Calculated properties

crystal & space group & system & method & result \\
\hline
TiS2 & - & 2D slab & PET-OMat-S (machine-learned potential) & lowest Γ-point phonon frequency excluding acoustic modes (imaginary reported as negative) 54.46 1/cm \\
Cd2PI & P3m1, No. 156 & (0001) biaxial strain, ε = -1.6% & DFT (LDA) & lowest Γ-point phonon frequency excluding acoustic modes (imaginary reported as negative) 27.41 1/cm \\
Mo2SSe3 & P3m1, No. 156 & (0001) biaxial strain, ε = +0.75% & PBE+D3(BJ) & lowest Γ-point phonon frequency excluding acoustic modes (imaginary reported as negative) 30.36 1/cm \\
FeLiCs4Br8 & P4/mmm, No. 123 & - & PET-OMat-S (machine-learned potential) & lowest Γ-point phonon frequency excluding acoustic modes (imaginary reported as negative) 19.97 1/cm \\
ZnMgO2 & R-3m, No. 166 & under uniaxial strain of -0.75% in the [0001] direction & DFT (r2SCAN) & lowest Γ-point phonon frequency excluding acoustic modes (imaginary reported as negative) 171.1 1/cm; average electronic part of the relative permittivity 3.703 \\
GeSSe & - & sheet, -2.4% uniaxial strain in its plane, at right angles to a shortest lattice vector & CHGNet 0.3.0 (machine-learned potential) & lowest Γ-point phonon frequency excluding acoustic modes (imaginary reported as negative) -38.42 1/cm \\
t-Te & - & under uniaxial strain of +2.4% in the [1-100] direction & DFT (LDA) & lowest Γ-point phonon frequency excluding acoustic modes (imaginary reported as negative) 78.08 1/cm \\
Sn3N4 & I-43d & - & DFT (r2SCAN) & lowest Γ-point phonon frequency excluding acoustic modes (imaginary reported as negative) 82.18 1/cm \\
In2PSb & R3m, No. 160 & - & PET-MAD-S 1.6 (machine-learned potential) & lowest Γ-point phonon frequency excluding acoustic modes (imaginary reported as negative) 43.79 1/cm \\
In5PAs4 & Cm, No. 8 & - & MACE-MPA-0 (machine-learned potential) & lowest Γ-point phonon frequency excluding acoustic modes (imaginary reported as negative) 51.26 1/cm \\
BaSe3 & P-421m, No. 113 & - & vdW-DF-cx & lowest Γ-point phonon frequency excluding acoustic modes (imaginary reported as negative) 61.35 1/cm \\
RbYOTe & Pmm2 & -2.25% biaxial strain in the (001) plane & PET-OMat-S+D3(BJ) (machine-learned potential) & lowest Γ-point phonon frequency excluding acoustic modes (imaginary reported as negative) 34.32 1/cm \\
Cs4SeS4 & P-43m, No. 215 & - & PBEsol+D3(BJ) & lowest Γ-point phonon frequency excluding acoustic modes (imaginary reported as negative) 27.06 1/cm \\
HgCdS2 & Pmn21, No. 31 & - & Stillinger-Weber (force field) & lowest Γ-point phonon frequency excluding acoustic modes (imaginary reported as negative) 64.69 1/cm \\
CoMnC2O6 & R-3, No. 148 & - & DFT-PBEsol & lowest Γ-point phonon frequency excluding acoustic modes (imaginary reported as negative) 154.2 1/cm \\
α-cristobalite SiO2 & P41212 & - & r2SCAN+rVV10 & lowest Γ-point phonon frequency excluding acoustic modes (imaginary reported as negative) 65.32 1/cm \\
GeS2 & Ibam, No. 72 & - & r2SCAN+D3(BJ) & lowest Γ-point phonon frequency excluding acoustic modes (imaginary reported as negative) 77.65 1/cm \\
Zr3Sn3P5N3 & P-6, No. 174 & - & MACE-MPA-0 (machine-learned potential) & lowest Γ-point phonon frequency excluding acoustic modes (imaginary reported as negative) -106.9 1/cm \\
CuO & P42/mmc, No. 131 & (001) biaxial strain, ε = +1% & PET-OMat-S (machine-learned potential) & lowest Γ-point phonon frequency excluding acoustic modes (imaginary reported as negative) 167.0 1/cm \\
wurtzite InAs & - & - & PET-MAD-S 1.6+D3(BJ) (machine-learned potential) & lowest Γ-point phonon frequency excluding acoustic modes (imaginary reported as negative) 46.67 1/cm \\
CoNbTe2 & - & 2D slab, isotropic in-plane strain of -1% & MACE-MPA-0 (machine-learned potential) & lowest Γ-point phonon frequency excluding acoustic modes (imaginary reported as negative) 18.82 1/cm \\
AlGaN2 & P3m1, No. 156 & - & DFT-PBE & lowest Γ-point phonon frequency excluding acoustic modes (imaginary reported as negative) 182.7 1/cm \\
GaIn2Sb2P & Imm2, No. 44 & - & MACE-MPA-0 (machine-learned potential) & lowest Γ-point phonon frequency excluding acoustic modes (imaginary reported as negative) 44.44 1/cm \\
Mg2PbSeTe2 & Cm, No. 8 & at the lattice parameters of PbCd2SeTe2 & DFT (r2SCAN) & lowest Γ-point phonon frequency excluding acoustic modes (imaginary reported as negative) 17.65 1/cm; average electronic part of the relative permittivity 6.185; n_avg (long-wavelength limit, mean over directions) 2.487 \\